Crystal, Space group, System, Method, Remark, Theoretical smallest direct gap [eV], experimental value
silver nitrate, P21212, -, HSE06, -, 4.235, -
scandium niobium cobalt antimonide ScNbCo2Sb2, Pmn21, "(010) surface, thickness t = 8.4 Å", GGA-PBEsol, doubtful: the gap is so narrow that the bands may be crossed or inverted, 0.114, -
SrMg2P2O8, P-3, "(10-11) surface, 11.8 Å film", HSE12s, -, 6.313, -
rocksalt barium polonide, -, "(110) surface, thickness t = 5.0 Å", GGA-PBEsol, -, 2.116, -
tantalum aluminum oxide Ta2AlO6, P42/mnm, "(100) surface, thickness t = 9.3 Å", HSE06, -, 1.826, -
potassium scandium selenide KScSe2, R-3m, "(11-20) surface, thickness t = 5.9 Å", GGA-PBEsol, -, 1.183, -
Hf2RuPdBi2 intermetallic, I-42d, -, r²SCAN, -, 0.446, -
LiBaBi intermetallic, P63/mmc, "(11-20) surface, thickness t = 12.4 Å", PBEsol+D3(BJ), -, 0.298, -
K3F2Br, Immm, -, rev-vdW-DF2, -, 4.397, -
silver aluminum fluoride Ag2AlF5, -, "slab model of the (010) surface, slab thickness of about 14 Å, indexed in the ordered cell, F atoms nearest the surface replaced with H", HSEsol, -, 2.863, -
CsLiCl2, P4/nmm, "(001) surface, 9.4 Å film", PBEsol+D3, -, 5.049, -
chalcopyrite AgInSe2, I-42d, "(110) surface, 6.4 Å film", WC, -, 1.391, "bulk AgInSe2 (chalcopyrite, I-42d): band gap 1.24 eV"